First-principles data

Within r2SCAN, an O atom (neighbours Ga at 1.87 Å (which has 4 O), In at 2.16 Å (5 O), In at 2.21 Å (5 O), In at 2.36 Å (5 O); 2.32 Å from the defect) at interstitial H (charge -1; as H on metal; nearest metals In at 2.1 Å, In at 2.1 Å, Zn at 2.7 Å, Ga at 2.7 Å and In at 2.7 Å) in amorphous InGaZnO4 (remark: not checked against measurements; a learned potential made the glass; usually not the lowest form at this charge; without the cell's charged background, about 0.2 eV higher per unit of positive charge; with the core hole its sign may differ) is found to have a ΔE_B(O 1s, initial state) with respect to the pristine-film O average of 0.05 eV and an initial-state O 1s core-level binding energy shift relative to the same atom in the defect-free structure of -0.63 eV.